Calculated properties

| formula | case | functional | A(¹³C) principal value (smallest in magnitude) [MHz] | intermediate-magnitude principal value of the ¹³C hyperfine tensor [MHz] | A(¹³C) principal value (largest in magnitude) [MHz] | core spin-polarisation contribution to the ¹³C Fermi contact term [MHz] |
|---|---|---|---|---|---|---|
| zinc-blende SiC | vanadium substituting for silicon, 3C polytype, charge -1, spin 1, about Td symmetry, nucleus: C with 4 Si at 1.88 to 1.90 Å, 3.61 Å from the atom with the most spin, mean of 12 alike | hybrid DFT (HSE06) | -0.47 | -0.54 | 0.78 | 0.02 |